We ran harmonic transition-state theory on r2SCAN+rVV10//rev-vdW-DF2 on the reaction Rh(C2H4)2(Cp)* → Rh(cyclo[CCHCHCHCH])(C2H4)2* + H* on Rh(211) precovered with 7.3 CO per nm² (periodic surface cell of 1.78 square nanometres) (remark: the same calculation in rev-vdW-DF2 missed its lab check on clean surfaces' barriers; an adsorbate's ring lies on the surface, and has nearly left its metal; an adsorbed state may be short-lived; the slab's lower magnetic state isn't used; may be too fast, as any rise to the separated fragments isn't counted) and found that its log10 of the forward rate constant in s⁻¹ (200 °C) is 9.5, its log10 of the forward rate constant in s⁻¹ (300 °C) is 10.2 and its log10 of the forward rate constant in s⁻¹ (400 °C) is 10.7.
When the reaction Ti(N(CH3)2)2Cl2* + SiCl3* → Ti(N(CH3)2)2Cl* + SiCl4* on Si-terminated C49-TiSi2(021) (axes a < c < b) is calculated with harmonic transition-state theory on optB88-vdW//rev-vdW-DF2 (remark: the same calculation in rev-vdW-DF2 missed its lab check on barriers; further bonds break past the saddle), the log10 of the forward rate constant in s⁻¹ (200 °C, per site at unit coverages) is 1.0, the log10 of the forward rate constant in s⁻¹ (300 °C, per site at unit coverages) is 3.2, the log10 of the forward rate constant in s⁻¹ (400 °C, per site at unit coverages) is 4.7 and the log10 of the backward rate constant in s⁻¹ (300 °C, per site at unit coverages) is 10.0.